Formula & Space group & Case & Functional & Remark & Result \\
\hline
SrCuH$_{4}$ & I4/mcm & - & SevenNet-l3i5 (machine-learned potential) & - & V/N 12.0 Å3/atom \\
Fe$_{2}$Ni$_{2}$Al & R$\bar{3}$m & - & DFT (r2SCAN) & - & calculated density 7.321 g/cm3; mean NN distance 2.448 angstrom; unit-cell parameter a 3.990 angstrom; lattice parameter c 12.64 angstrom; mean distance between the nickel site and the 8 closest atoms 2.466 angstrom \\
SrCaIr$_{4}$Ge$_{4}$ & Cmmm & +0.5% (001) biaxial strain & DFT (PBEsol) & - & lowest optical phonon frequency at Γ (imaginary shown as negative) 75.43 cm⁻¹ \\
Ca$_{4}$Mg$_{2}$SbAsBi$_{2}$ & Cm & - & DFT (PBEsol) & doubtful: the gap is so narrow that the bands may be inverted & electron effective mass m* 0.29 m0 \\
Sc$_{3}$InN$_{4}$ & Pmmn & - & DFT (PBEsol) & - & theoretical E$_{g}$^dir 0.577 eV \\
AuCuIn4 & P4/mmm & - & DFT (PBEsol) & - & average DOS within approximately ±0.2 eV of the Fermi level 0.337 states/eV per atom; Hill shear modulus 27.72 GPa; aggregate Young's modulus Y (VRH) 73.44 GPa; single-crystal elastic constant C11 105.3 GPa; single-crystal elastic constant C12 54.43 GPa; single-crystal elastic constant C13 52.13 GPa \\
Y$_{2}$SbTe & R$\bar{3}$m & - & PET-MAD-S 1.6 (machine-learned potential) & - & V/N 29.6 Å3/atom \\
Cs$_{3}$RbAu$_{2}$Sb$_{2}$ & Pm & - & hybrid DFT (HSE06) & - & theoretical E$_{g}$^dir 1.635 eV \\
MgB$_{2}$SiN$_{4}$ & I$\bar{4}$2m & - & DFT (LDA) & doubtful & directionally averaged hole effective mass (harmonic mean) 1.903 m0 \\
In$_{2}$Ga$_{4}$NP$_{4}$As & P1 & -1% (100) biaxial strain & r²SCAN+rVV10 & - & E$_{strain}$ 2.049 meV per atom; avg. in-plane stress (+ = tension) -1.631 GPa \\
TaMo$_{3}$ & Immm & - & PET-OMat-S (machine-learned potential) & - & V/N 16.3 Å3/atom \\
MgCd$_{3}$ZnTe$_{5}$ & R3m & - & SOGGA & - & directionally averaged hole effective mass (harmonic mean) 0.201 m0 \\
Ca$_{2}$HfZrSb$_{2}$P$_{2}$ & P2/m & - & DFT (PBEsol) & - & V/N 23.8 Å3/atom \\
Ir$_{2}$CuMg & Cmm2 & - & DFT (LDA) & - & average DOS within approximately ±0.4 eV of the Fermi level 0.753 states/eV per atom \\
CdIn$_{2}$SeTe$_{3}$ & P1 & - & PET-OMat-S+D3(BJ) (machine-learned potential) & - & Hill shear modulus 15.31 GPa; aggregate Young's modulus Y (VRH) 38.88 GPa; largest normal-mode wavenumber at the simulation cell's Brillouin-zone center 191.5 cm⁻¹; Poisson's ratio (Hill) 0.270; polycrystalline P-wave velocity 2.907 km/s; transverse wave speed c$_{T}$ in a polycrystalline solid 1.633 km/s \\
Mg3Cu2In & P4/mmm & - & DFT (PBEsol) & - & lowest optical phonon frequency at Γ (imaginary shown as negative) 64.94 cm⁻¹; phonon-induced electrical resistivity parallel to the basal plane at 300 K 5.430 uOhm cm; ρ$_{ph}$(300 K) along c 7.100 uOhm cm; total EPC strength λ 0.325; mean free path l$_{e}$ of conduction electrons at 300 K 16.66 nm \\